| Crystal | Space group | Method | Result |
|---|---|---|---|
| C10H21NO7Zn | P-1 | r²SCAN+rVV10 | mean Bader atomic volume of nitrogen 8.5 Å³; mean Bader atomic volume of hydrogen 5.5 Å³; mean Bader atomic volume of zinc 9.8 Å³; mean Bader atomic volume of carbon 7.5 Å³; mean Bader atomic volume of oxygen 15.4 Å³ |
| monoclinic Cs2CrCl5·4H2O | C2/c | r²SCAN+U | first-neighbor distance r(O–H) 0.98 Å; first-neighbor distance r(Cr–O) 1.99 Å; first-neighbor distance r(H–Cl) 2.06 Å; first-neighbor distance r(Cr–Cl) 2.31 Å; first-neighbor distance r(Cs–Cl) 3.52 Å |